NiPtO3 (R3c, #161) (temperature: 300) was studied in r²SCAN, where its share of the heat-carrying phonons' scattering that is by four-phonon collisions at 300 K by the Boltzmann equation in r2SCAN equals 2.4 % and its free path beyond which half of the heat is carried at 300 K by the Boltzmann equation in r2SCAN equals 234.3 nm. Within r²SCAN, AgGa2Ge2As5 (C2, #5) (temperature: 300, grain: 50) is found to have a share of the heat-carrying phonons' scattering that is by four-phonon collisions at 300 K by the Boltzmann equation in r2SCAN of 9.4 %, a free path beyond which half of the heat is carried at 300 K by the Boltzmann equation in r2SCAN of 176.7 nm and a share of the lattice thermal conductivity in r2SCAN at 300 K that is left in grains of 50 nm of 34 %. Rb2Tl2HgMn5Te8 (P21212) (temperature: 300) was studied in r2SCAN+rVV10, where its share of the heat-carrying phonons' scattering that is by four-phonon collisions at 300 K by the Boltzmann equation in r2SCAN equals 29.5 % and its free path beyond which half of the heat is carried at 300 K by the Boltzmann equation in r2SCAN equals 4.1 nm. Be3CoS4 (Pmn21, #31) (temperature: 300) was studied in r²SCAN, where its share of the heat-carrying phonons' scattering that is by four-phonon collisions at 300 K by the Boltzmann equation in r2SCAN equals 4.4 % and its free path beyond which half of the heat is carried at 300 K by the Boltzmann equation in r2SCAN equals 214.0 nm.